Simulation summary

We ran r2SCAN with semicore states on an O atom (bonded to 1 In and 2 Ga at 1.81 to 2.64 Å) in a-InGaZnO₄ (low density, 5.24 g/cc) (pristine structure from quench run 4) (remark: such values missed their lab check; a learned potential made the glass) and found that its C_Q(¹⁷O) is 4.34 MHz.